Calculated properties

A surface Rh atom (bonded to 9 Rh, and to Cl of the adsorbate; 0.1 Å above the adsorbate-free surface's top heavy atom; one of 4 alike) beside intact adsorbed NbCl5 on bare Rh(111) (coverage 1.01 per nm²) was studied in r²SCAN+rVV10 (remark: at best metastable, as a reacted form is lower), where its shortest bond length Rh-Rh equals 2.66 Å, its longest bond length Rh-Rh equals 2.73 Å and its bond length Rh-Cl (to the adsorbate) equals 2.48 Å.